First-principles data

Calculations on C18H10Cl8CuF4N2S2 (P-1) with r²SCAN+rVV10 yield a ratio of bulk to shear moduli (K/G) of 2.04, a longitudinal wave speed c_L of 3.32 km s⁻¹, a shear-wave speed c_s of 1.81 km s⁻¹, an average elastic wave velocity v_m of 2.01 km s⁻¹, a θ_Debye of 250 K and a κ_L,min of 0.67 W/m-K. With DFT (r2SCAN), we obtain for MgPd2Zn2 (C2/m) (remark: metallic, and in good metals electrons carry most of the heat) a ratio of bulk to shear moduli (K/G) of 4.29, a longitudinal wave speed c_L of 4.22 km s⁻¹, a shear-wave speed c_s of 1.78 km s⁻¹, an average elastic wave velocity v_m of 2.01 km s⁻¹, a θ_Debye of 244 K and a κ_L,min of 0.72 W/m-K. With DFT (r2SCAN), we obtain for Lu4Hf3O12 (P-1) a ratio of bulk to shear moduli (K/G) of 2.22, a longitudinal wave speed c_L of 5.46 km s⁻¹, a shear-wave speed c_s of 2.90 km s⁻¹, an average elastic wave velocity v_m of 3.24 km s⁻¹, a θ_Debye of 414 K and a κ_L,min of 1.2 W/m-K. With DFT (r2SCAN), we obtain for Nb7B6C3 (Cmmm) (remark: metallic, and in good metals electrons carry most of the heat) a ratio of bulk to shear moduli (K/G) of 1.38, a longitudinal wave speed c_L of 8.86 km s⁻¹, a shear-wave speed c_s of 5.38 km s⁻¹, an average elastic wave velocity v_m of 5.94 km s⁻¹, a θ_Debye of 807 K and a κ_L,min of 2.3 W/m-K. With DFT (r2SCAN), we obtain for CrAsSe (P2_13) a ratio of bulk to shear moduli (K/G) of 1.47, a longitudinal wave speed c_L of 5.35 km s⁻¹, a shear-wave speed c_s of 3.20 km s⁻¹, an average elastic wave velocity v_m of 3.54 km s⁻¹, a θ_Debye of 394 K and a κ_L,min of 0.91 W/m-K. Calculations on CaHfN2 (R-3m) with DFT (r2SCAN) yield a ratio of bulk to shear moduli (K/G) of 1.28, a longitudinal wave speed c_L of 6.85 km s⁻¹, a shear-wave speed c_s of 4.24 km s⁻¹, an average elastic wave velocity v_m of 4.67 km s⁻¹, a θ_Debye of 592 K and a κ_L,min of 1.5 W/m-K. Calculations on Tl2C2O4 (P2_1/c) with DFT (r2SCAN) yield a ratio of bulk to shear moduli (K/G) of 2.48, a longitudinal wave speed c_L of 2.09 km s⁻¹, a shear-wave speed c_s of 1.07 km s⁻¹, an average elastic wave velocity v_m of 1.20 km s⁻¹, a θ_Debye of 141 K and a κ_L,min of 0.37 W/m-K. With DFT (r2SCAN), we obtain for Sr2MgGa3Ge4 (P-4m2) (remark: metallic, and in good metals electrons carry most of the heat) a ratio of bulk to shear moduli (K/G) of 2.56, a longitudinal wave speed c_L of 4.04 km s⁻¹, a shear-wave speed c_s of 2.05 km s⁻¹, an average elastic wave velocity v_m of 2.29 km s⁻¹, a θ_Debye of 243 K and a κ_L,min of 0.57 W/m-K. With DFT (r2SCAN), we obtain for Sc2Pd3Zn4 (C2/m) (remark: metallic, and in good metals electrons carry most of the heat) a ratio of bulk to shear moduli (K/G) of 2.94, a longitudinal wave speed c_L of 4.68 km s⁻¹, a shear-wave speed c_s of 2.26 km s⁻¹, an average elastic wave velocity v_m of 2.54 km s⁻¹, a θ_Debye of 303 K and a κ_L,min of 0.82 W/m-K. Calculations on MoSeCl3 (C2/c) with r²SCAN+U+rVV10 yield a ratio of bulk to shear moduli (K/G) of 2.05, a longitudinal wave speed c_L of 2.78 km s⁻¹, a shear-wave speed c_s of 1.51 km s⁻¹, an average elastic wave velocity v_m of 1.68 km s⁻¹, a θ_Debye of 172 K and a κ_L,min of 0.38 W/m-K. Calculations on BiAlRhO6 (P-31c) with DFT (r2SCAN) yield a ratio of bulk to shear moduli (K/G) of 1.59, a longitudinal wave speed c_L of 6.16 km s⁻¹, a shear-wave speed c_s of 3.60 km s⁻¹, an average elastic wave velocity v_m of 4.00 km s⁻¹, a θ_Debye of 535 K and a κ_L,min of 1.5 W/m-K. Calculations on Ti4Zn5 (I4/mmm) with DFT (r2SCAN) (remark: metallic, and in good metals electrons carry most of the heat) yield a ratio of bulk to shear moduli (K/G) of 2.05, a longitudinal wave speed c_L of 5.40 km s⁻¹, a shear-wave speed c_s of 2.93 km s⁻¹, an average elastic wave velocity v_m of 3.27 km s⁻¹, a θ_Debye of 392 K and a κ_L,min of 1.0 W/m-K.